Calculations on the neutral C vacancy (V_{C}) (site 4 of 5) in SnSi4C5 (P3m1, No. 156) (pure-element reservoirs, 30-atom supercell) with MACE-MPA-0+D3(BJ) (machine-learned potential) yield an energy of formation of 3.3 eV. With PET-MAD-S 1.6 (machine-learned potential), we obtain for the neutral Ga vacancy (V_{Ga}) (site 1 of 2) in gamma-GaSe (R3m, No. 160) (biaxially strained by +2% in the (0001) plane, supercell of 64 atoms, selenium-rich) (remark: doubtful: it includes the strain energy of another functional's geometry) an energy of formation of 1.2 eV. With SevenNet-0+D3(BJ) (machine-learned potential), we obtain for the neutral Ge vacancy (V_{Ge}) (4-fold site) in Ge3Si3N8 (Imm2, No. 44) (pure-element reservoirs, 28-atom supercell) an energy of formation of 7.1 eV. With PBEsol, we obtain for the neutral O vacancy (V_{O}) (site 2 of 4) in NaLiI6O16 (P-4, No. 81) (pure-element reservoirs, 24-atom supercell) (remark: doubtful: it includes the strain energy of another functional's geometry) an energy of formation of 1.7 eV. Calculations on a neutral Cu vacancy in L12 AuCu3 (Pm-3m) (32-atom cell, Cu-rich) with r2SCAN (remark: doubtful: it includes the strain energy of another functional's geometry) yield an energy of formation of 0.7 eV. With SevenNet-0 (machine-learned potential), we obtain for a neutral Cu vacancy (site 1 of 2) in PdCu3 (P4/mmm) (under -2% of biaxial strain in the (001) plane, 32-atom cell, Pd-rich) an energy of formation of 0.7 eV. With PBEsol, we obtain for a neutral Zn vacancy in Mg3ZnO4 (C2/m) (32-atom cell, from the pure elements) an energy of formation of 5.2 eV. With PBE+D3, we obtain for neutral Si on the Sn site (Si_{Sn}) in Sn3SiC4 (P-43m, No. 215) (pure-element reservoirs, 32-atom supercell) (remark: doubtful: it includes the strain energy of another functional's geometry) an energy of formation of -2.1 eV. Calculations on the neutral B vacancy (V_{B}) in Ga3BP3Sb (P3m1, No. 156) (pure-element reservoirs, 32-atom supercell) with PBEsol yield an energy of formation of -2.6 eV. Calculations on the neutral K vacancy (V_{K}) (9-fold site) in K4ZnAs2 (potassium zinc arsenide) (R-3m, No. 166) (pure-element reservoirs, 28-atom supercell) with PET-OMat-S+D3(BJ) (machine-learned potential) yield an energy of formation of 1.5 eV. With PBEsol, we obtain for neutral interstitial H (H_{i}) in Pb2SnSe3 (lead tin selenide) (P2/m, No. 10) (pure-element reservoirs, 24-atom supercell) (remark: doubtful) an energy of formation of 1.0 eV. With PBE, we obtain for the neutral Hf vacancy (V_{Hf}) (14-fold site) in Hf6NiSb2 (hafnium nickel antimonide) (P31m, No. 157) (pure-element reservoirs, 27-atom supercell) an energy of formation of 2.8 eV. Calculations on a neutral In vacancy (next to 3 As and 1 Sb) in In3GaAs2Sb2 (R3m) (32-atom cell, from the pure elements) with AM05 (remark: doubtful: it includes the strain energy of another functional's geometry) yield an energy of formation of 3.0 eV. With PET-OMAD-S (machine-learned potential), we obtain for neutral Zn on the Bi site (Zn_{Bi}) in intermetallic KZnBi (P4/nmm, No. 129) (pure-element reservoirs, 24-atom supercell) an energy of formation of 1.4 eV. With SevenNet-l3i5 (machine-learned potential), we obtain for a neutral Sc vacancy in ScAu3 (P63/mmc) (24-atom cell, Sc-rich) an energy of formation of 2.7 eV. Calculations on the neutral B vacancy (V_{B}) in FeB-type TiB (supercell of 32 atoms, under boron-rich conditions) with PBEsol yield an energy of formation of 3.5 eV. With PBE, we obtain for a neutral C-on-N antisite in ZrNbCN (R3m) (28-atom cell, from the pure elements) (remark: doubtful: it includes the strain energy of another functional's geometry) an energy of formation of 1.2 eV. Calculations on neutral interstitial Li (Li_{i}) in CdZn5S6 (cadmium zinc sulfide) (P3m1, No. 156) (pure-element reservoirs, 36-atom supercell) with SevenNet-l3i5 (machine-learned potential) yield an energy of formation of -0.6 eV. With PET-MAD-S 1.6 (machine-learned potential), we obtain for neutral Nb on the Mo site (Nb_{Mo}) (site 2 of 3) in NbMo3S8 (niobium molybdenum sulfide) (Pmm2, No. 25) (pure-element reservoirs, 24-atom supercell) (remark: doubtful: it includes the strain energy of another functional's geometry) an energy of formation of -0.8 eV. With PBE, we obtain for the neutral Ge vacancy (V_{Ge}) (site 6 of 11) in Ge11C (P3m1, No. 156) (supercell of 36 atoms, under carbon-rich conditions) an energy of formation of 1.1 eV. With PBE, we obtain for neutral interstitial H (H_{i}) in cubic diamond (C) (pure-element reservoirs, 32-atom supercell) an energy of formation of 5.0 eV. With PBE, we obtain for the neutral B vacancy (V_{B}) in Mg3B2O6 (Pnnm, No. 58) (pure-element reservoirs, 44-atom supercell) (remark: doubtful: it includes the strain energy of another functional's geometry) an energy of formation of 10.1 eV. With PET-OMat-S (machine-learned potential), we obtain for neutral Ti on the Al site (Ti_{Al}) in intermetallic Ti2CuAl (Cmmm, No. 65) (pure-element reservoirs, 32-atom supercell) an energy of formation of 1.1 eV. With LDA, we obtain for the neutral Sn vacancy (V_{Sn}) (site 1 of 2) in MgZnSn2O6 (magnesium zinc tin oxide) (R3, No. 146) (pure-element reservoirs, 40-atom supercell) (remark: doubtful: it includes the strain energy of another functional's geometry) an energy of formation of 10.7 eV. With PBEsol, we obtain for a neutral Sb-on-Ga antisite in CuPt-ordered InGaSb2 (R3m) (28-atom cell, from the pure elements) an energy of formation of 1.3 eV. Calculations on a neutral Co-on-Si antisite (next to 6 Co and 3 Ti) in TiCoSi (P31m) (27-atom cell, from the pure elements) with r2SCAN yield an energy of formation of 2.2 eV. Calculations on a neutral Li-on-P antisite in KLi2PS4 (I-42m) (32-atom cell, from the pure elements) with r2SCAN+D3(BJ) (remark: doubtful: it includes the strain energy of another functional's geometry) yield an energy of formation of 3.0 eV. With r2SCAN, we obtain for a neutral Cd self-interstitial (Cd_{i}) in intermetallic Ti2CdPb (I4/mmm, No. 139) (pure-element reservoirs, 32-atom supercell) (remark: doubtful: it includes the strain energy of another functional's geometry) an energy of formation of 3.7 eV. Calculations on the neutral N vacancy (V_{N}) in WC-type TaN (supercell of 36 atoms, under nitrogen-rich conditions) with PBEsol yield an energy of formation of 5.2 eV. With r2SCAN, we obtain for a neutral Se self-interstitial (Se_{i}) in WMoSe4 (tungsten molybdenum selenide) (P-6m2, No. 187) (pure-element reservoirs, 24-atom supercell) (remark: doubtful: it includes the strain energy of another functional's geometry) an energy of formation of 3.8 eV. Calculations on the neutral Ti vacancy (V_{Ti}) in TiNbO4 (titanium niobium oxide) (I-4m2, No. 119) (pure-element reservoirs, 30-atom supercell) with MACE-MPA-0 (machine-learned potential) yield an energy of formation of 2.8 eV. With MACE-MPA-0 (machine-learned potential), we obtain for the neutral Ge vacancy (V_{Ge}) (4-fold site) in Ge5SiN8 (R-3m, No. 166) (pure-element reservoirs, 28-atom supercell) an energy of formation of 6.1 eV.